We ran r²SCAN+rVV10 on NdAu2In (Fm-3m) and found that its density is 12.36 g/cm³, its energy above competing phases is -38 meV/atom and its states at Fermi level is 0.37 per eV per atom.